Within PBEsol, a lone In atom adsorbed on H-covered Si(100)-2×1 (two H per dimer, one on each Si atom) (unreacted with the surface) (remark: the same calculation in r2SCAN+rVV10 missed its lab check) is found to have a binding energy against the free atom (positive if bound) of 1.45 eV.
Within LAK on r²SCAN geometries, an In atom (neighbours O at 2.08, 2.10, 2.11 and 2.17 Å; H at 1.95 Å; nearest metal Zn at 2.98 Å; 1.95 Å from the defect) at an O vacancy holding two H (charge +1; as two H on metals; the missing O was bonded to 2 In and 2 Zn; nearest metals Zn at 1.9 Å, In at 2.1 Å, In at 2.3 Å, Zn at 3.0 Å and Zn at 3.4 Å) in amorphous In-Zn oxide (In:Zn = 1:2) (remark: a learned potential made the glass; this form is never the stable one in HSE06) is found to have a net s spin on the atom (in its PAW sphere) of -0.002 electrons, a net p spin on the atom (in its PAW sphere) of 0.000 electrons and a net d spin on the atom (in its PAW sphere) of 0.001 electrons.